First-principles data

Y2Pd5Si2 (space group P4/mmm, no. 123) by SevenNet-l3i5 (machine-learned potential) (remark: without LO-TO splitting) → highest-frequency Γ mode without LO–TO splitting 405 cm-1